DFT-HSE06 run on HfO2 (Pca21), F on O's site next to Sr on Hf's site, charge 0, spin 1/2, on the O site with 3 Hf at a mean 2.10 Å, about C1 symmetry, nucleus: O with 3 Hf at 2.03 to 2.14 Å, 4.54 Å from the atom with the most spin (remark: this charge is never the stable one; the electron may be partly the host's own) finished: isotropic ¹⁷O hyperfine coupling a = -2.38 MHz, axial ¹⁷O hyperfine coupling b (A∥ = a + 2b) = -2.58 MHz, quadrupole coupling eQVzz/h of ¹⁷O = 1.58 MHz, field-gradient asymmetry η = 0.64, net spin on the atom (in its Voronoi cell) = 0.014 electrons, net p spin on the atom (in its PAW sphere) = 0.012 electrons
r2SCAN on HSE06 geometries run on HfZrO4 (Pc), Ta on Hf's site next to interstitial H, polar orthorhombic phase, Hf and Zr in alternate (001) planes, charge -1, spin 1/2, about C1 symmetry, nucleus: O with 2 Zr at 2.05 to 2.16 Å, 1 Hf at 2.06 Å and 1 Ta at 2.75 Å, 2.75 Å from the atom with the most spin (remark: in a test radical the isotropic part was over 25% off the all-electron value) finished: isotropic ¹⁷O hyperfine coupling a = -10.8 MHz, axial ¹⁷O hyperfine coupling b (A∥ = a + 2b) = -0.89 MHz
DFT-HSE06 run on cubic Y2O3 (Ia-3), Sn on Y's site, charge 0, spin 1/2, on the Y site with 6 O at a mean 2.28 Å, about S6 symmetry, nucleus: O with 3 Y at 2.26 to 2.33 Å and 1 Sn at 2.27 Å, 2.27 Å from the atom with the most spin, mean of 6 alike (remark: this charge is never the stable one) finished: isotropic ¹⁷O hyperfine coupling a = -74.1 MHz, axial ¹⁷O hyperfine coupling b (A∥ = a + 2b) = -11.3 MHz, quadrupole coupling eQVzz/h of ¹⁷O = -3.09 MHz, field-gradient asymmetry η = 0.14, net spin on the atom (in its Voronoi cell) = 0.085 electrons, net s spin on the atom (in its PAW sphere) = 0.009 electrons
r2SCAN on HSE06 geometries run on monoclinic ZrO2 (P21/c), Rh on Zr's site, charge +1, spin 1, about C1 symmetry, nucleus: O with 4 Zr at 2.14 to 2.29 Å, 3.71 Å from the atom with the most spin (remark: in a test radical the isotropic part was over 25% off the all-electron value) finished: isotropic ¹⁷O hyperfine coupling a = -2.53 MHz, axial ¹⁷O hyperfine coupling b (A∥ = a + 2b) = -1.26 MHz
DD-PBE0 on HSE06 geometries run on α-Al2O3 (R-3c), Zn on Al's site next to a vacancy of O, charge +2, spin 1/2, about C1 symmetry, nucleus: O with 4 Al at 1.86 to 1.98 Å, 5.9 Å from the atom with the most spin finished: isotropic ¹⁷O hyperfine coupling a = -4.35 MHz, axial ¹⁷O hyperfine coupling b (A∥ = a + 2b) = -4.27 MHz, quadrupole coupling eQVzz/h of ¹⁷O = 2.29 MHz, net spin on the atom (in its Voronoi cell) = 0.024 electrons
DD-PBE0 on HSE06 geometries run on zircon-type hafnium orthosilicate, P-P pair (PSi–PSi), charge +1, spin 1/2, about C1 symmetry, nucleus: O with 1 P at 1.68 Å and 2 Hf at 2.13 to 2.15 Å, 1.68 Å from the atom with the most spin (remark: this charge is never the stable one) finished: isotropic ¹⁷O hyperfine coupling a = -151 MHz, axial ¹⁷O hyperfine coupling b (A∥ = a + 2b) = -27.4 MHz, quadrupole coupling eQVzz/h of ¹⁷O = -4.13 MHz, net spin on the atom (in its Voronoi cell) = 0.171 electrons
PBEsol on HSE06 geometries run on quartz (silicon dioxide) (P3221), K interstitial (K_i), charge 0, spin 1/2, about C1 symmetry, nucleus: O with 2 Si at 1.61 to 1.74 Å and 1 K at 2.40 Å, 1.74 Å from the atom with the most spin (remark: this charge is never the stable one) finished: isotropic ¹⁷O hyperfine coupling a = -39.2 MHz, axial ¹⁷O hyperfine coupling b (A∥ = a + 2b) = -2.33 MHz, quadrupole coupling eQVzz/h of ¹⁷O = -5.96 MHz, net spin on the atom (in its Voronoi cell) = 0.025 electrons
r2SCAN on HSE06 geometries run on rutile TiO2 (P42/mnm), Mg on Ti's site next to a vacancy of O, charge +1, spin 1/2, about C1 symmetry, nucleus: O with 3 Ti at 1.92 to 2.10 Å, 2.59 Å from the atom with the most spin (remark: this charge is never the stable one; in a test radical the isotropic part was over 25% off the all-electron value) finished: isotropic ¹⁷O hyperfine coupling a = -13.1 MHz, axial ¹⁷O hyperfine coupling b (A∥ = a + 2b) = -10.9 MHz
PBEsol on HSE06 geometries run on alpha-quartz germanium oxide, Al-N pair (AlGe–NO), charge 0, spin 1, about C1 symmetry, nucleus: O with 1 Al at 1.71 Å and 1 Ge at 1.72 Å, 2.76 Å from the atom with the most spin finished: isotropic ¹⁷O hyperfine coupling a = -4.73 MHz, axial ¹⁷O hyperfine coupling b (A∥ = a + 2b) = -6.81 MHz, quadrupole coupling eQVzz/h of ¹⁷O = -5.36 MHz, net spin on the atom (in its Voronoi cell) = 0.087 electrons
r2SCAN on HSE06 geometries run on MgO (Fm-3m), Au on Mg's site, charge +1, spin 1, about Oh symmetry, nucleus: O with 5 Mg at 2.09 to 2.14 Å and 1 Au at 2.17 Å, 2.17 Å from the atom with the most spin, mean of 6 alike (remark: in a test radical the isotropic part was over 25% off the all-electron value) finished: isotropic ¹⁷O hyperfine coupling a = -37.7 MHz, axial ¹⁷O hyperfine coupling b (A∥ = a + 2b) = -14.9 MHz
DFT-HSE06 run on zinc(II) oxide (ZnO), S substitutional on O (SO), charge +1, spin 1/2, about C1 symmetry, nucleus: O with 4 Zn at 1.94 to 2.00 Å, 3.27 Å from the atom with the most spin, mean of 2 alike (remark: this charge is never the stable one; not fully relaxed; probably depends on the cell's size; sensitive to the k-mesh) finished: isotropic ¹⁷O hyperfine coupling a = -8.42 MHz, axial ¹⁷O hyperfine coupling b (A∥ = a + 2b) = -14.2 MHz, quadrupole coupling eQVzz/h of ¹⁷O = -1.13 MHz, field-gradient asymmetry η = 0.85, net spin on the atom (in its Voronoi cell) = 0.082 electrons, net s spin on the atom (in its PAW sphere) = 0.002 electrons
PBEsol on HSE06 geometries run on hexagonal La2O3 (P-3m1), Co on La's site, charge +2, spin 3, about Cs symmetry, nucleus: O with 1 Co at 1.79 Å and 3 La at 2.60 to 2.77 Å, 1.79 Å from the atom with the most spin, mean of 2 alike (remark: a lower, rearranged state exists; not a gapped ground state in this method) finished: isotropic ¹⁷O hyperfine coupling a = -8.53 MHz, axial ¹⁷O hyperfine coupling b (A∥ = a + 2b) = 1.76 MHz, quadrupole coupling eQVzz/h of ¹⁷O = 2.21 MHz, net spin on the atom (in its Voronoi cell) = 0.509 electrons